{"compound": "rhombohedral IrAl", "space_group": "R-3m", "system": "(11-20) slab, 8.4 Å film", "method": "PET-MAD-S 1.6 (machine-learned potential)", "specific surface energy [J/m2]": 2.32}
{"compound": "trigonal Pb3C2Ge", "space_group": "P3m1", "system": "(11-20) slab, 6.0 Å film", "method": "r2SCAN", "remark": "doubtful: it includes the strain energy of another functional's geometry", "specific surface energy [J/m2]": -0.16}
{"compound": "monoclinic WTa", "space_group": "P2/m", "system": "(010) slab, 11.3 Å film", "method": "r2SCAN", "specific surface energy [J/m2]": 3.02}
{"compound": "monoclinic hafnium oxide", "system": "(001) slab, 13.2 Å film", "method": "PBEsol", "remark": "doubtful: it includes the strain energy of another functional's geometry", "specific surface energy [J/m2]": 1.73}
{"compound": "tetragonal Y2Sc3N5", "space_group": "I4/mmm", "system": "(110) slab, 4.7 Å film", "method": "r²SCAN+D3(BJ)-ATM", "remark": "doubtful: it includes the strain energy of another functional's geometry", "specific surface energy [J/m2]": 1.30}
{"compound": "Y2Si3N4O3", "space_group": "P-421m", "system": "(100) surface, 3.8 Å film", "method": "PBEsol", "specific surface energy [J/m2]": 1.82}
{"compound": "tetragonal NiAgSrAs2", "space_group": "I-4m2", "system": "(100) slab, 8.5 Å film", "method": "PET-OMat-S (machine-learned potential)", "specific surface energy [J/m2]": 0.59}
{"compound": "Y2AlSnSi2", "space_group": "C2/m", "system": "(010) surface, 6.2 Å film", "method": "PBEsol", "specific surface energy [J/m2]": 1.07}
{"compound": "trigonal GaIn2P3", "space_group": "P3m1", "system": "(11-20) slab, 4.1 Å film", "method": "MACE-MPA-0 (machine-learned potential)", "specific surface energy [J/m2]": 0.50}
{"compound": "breithauptite (nickel antimonide)", "system": "(10-10) slab, 13.6 Å film", "method": "PBEsol", "specific surface energy [J/m2]": 1.01}
{"compound": "chalcopyrite cadmium germanium arsenide", "system": "(110) slab, 16.8 Å film", "method": "PBE", "remark": "doubtful: it includes the strain energy of another functional's geometry", "specific surface energy [J/m2]": 0.46}
{"compound": "monoclinic Ti3CN2", "space_group": "C2/m", "system": "(100) slab, 9.0 Å film", "method": "r2SCAN", "specific surface energy [J/m2]": 3.53}
{"compound": "Ag2PdO2", "space_group": "Immm", "system": "(100) surface, 10.7 Å film", "method": "r2SCAN", "specific surface energy [J/m2]": 1.41}
{"compound": "monoclinic Sn2Ge2SeTe3", "space_group": "Cm", "system": "(010) slab, 10.8 Å film", "method": "LAK", "remark": "doubtful: it includes the strain energy of another functional's geometry", "specific surface energy [J/m2]": 0.22}
{"compound": "rhombohedral GaInN2", "space_group": "R-3m", "system": "(11-20) slab, 7.8 Å film", "method": "optB88-vdW", "remark": "doubtful: it includes the strain energy of another functional's geometry", "specific surface energy [J/m2]": 1.57}
{"compound": "monoclinic ZnMg2", "space_group": "C2/m", "system": "(001) slab, 14.2 Å film", "method": "PBEsol", "specific surface energy [J/m2]": 0.82}
{"compound": "rhombohedral LaOF", "space_group": "R-3m", "system": "(11-20) surface, 8.0 Å film", "method": "WC", "specific surface energy [J/m2]": 0.97}
{"compound": "orthorhombic Ga2PAs", "space_group": "Pmn2_1", "system": "(100) slab, 3.9 Å film", "method": "r2SCAN", "remark": "doubtful: it includes the strain energy of another functional's geometry", "specific surface energy [J/m2]": 0.63}
{"compound": "orthorhombic AlIn2N3", "space_group": "Cmc2_1", "system": "(100) slab, 10.3 Å film", "method": "PBE", "specific surface energy [J/m2]": 1.42}
{"compound": "B1 rubidium fluoride", "system": "(001) slab, 14.0 Å film", "method": "PBEsol+D3(BJ)", "specific surface energy [J/m2]": 0.43}
{"compound": "beta-LiAsSe2", "system": "(010) slab, 8.1 Å film", "method": "PBEsol", "specific surface energy [J/m2]": 0.24}
{"compound": "cubic CdAu2Ca", "space_group": "Fm-3m", "system": "(110) slab, 9.7 Å film", "method": "AM05", "specific surface energy [J/m2]": 0.92}
{"compound": "monoclinic Al2GaIn2As5", "space_group": "Cm", "system": "(010) slab, 4.1 Å film", "method": "LDA", "remark": "doubtful: it includes the strain energy of another functional's geometry", "specific surface energy [J/m2]": 0.67}
{"compound": "nickel", "system": "(110) slab, 14.7 Å film", "method": "revPBE", "remark": "doubtful: it includes the strain energy of another functional's geometry", "specific surface energy [J/m2]": 2.48, "experimental value": "Ni (Fm-3m): mean surface energy 2.28 J/m² (solid-vapor surface)"}
{"compound": "orthorhombic Ta3Hf", "space_group": "Cmmm", "system": "(010) slab, 7.1 Å film", "method": "PET-OMAD-S (machine-learned potential)", "specific surface energy [J/m2]": 2.13}
{"compound": "monoclinic Sn2Ni3Sb2", "space_group": "C2/m", "system": "(001) slab, 5.1 Å film", "method": "r2SCAN", "remark": "doubtful: it includes the strain energy of another functional's geometry", "specific surface energy [J/m2]": 0.66}
{"compound": "tetragonal FeNi3", "space_group": "I4/mmm", "system": "(100) slab, 3.5 Å film", "method": "PET-OMat-S (machine-learned potential)", "specific surface energy [J/m2]": 2.42}
{"compound": "rhombohedral SnSrSe2", "space_group": "R-3m", "system": "(11-20) slab, 4.4 Å film", "method": "PBE", "specific surface energy [J/m2]": 0.27}
{"compound": "NaTl-type LiZn", "space_group": "Fd-3m", "system": "(111) surface, 10.7 Å film", "method": "PBE", "specific surface energy [J/m2]": 0.68}
{"compound": "wurtzite GaP", "space_group": "P63mc", "system": "(11-20) surface, 3.9 Å film", "method": "MACE-MPA-0 (machine-learned potential)", "specific surface energy [J/m2]": 0.64, "experimental value": "GaP (F-43m): surface energy 0.94 J/m² ((110) face, fracture energy, fracture experiments)"}
{"compound": "orthorhombic molybdenum digermanide", "system": "(100) slab, 12.6 Å film", "method": "PBE", "remark": "doubtful: it includes the strain energy of another functional's geometry", "specific surface energy [J/m2]": 1.73}
{"compound": "orthorhombic TaSrNO2", "space_group": "Pmc2_1", "system": "(010) slab, 11.5 Å film", "method": "r2SCAN", "remark": "doubtful: it includes the strain energy of another functional's geometry", "specific surface energy [J/m2]": 1.89}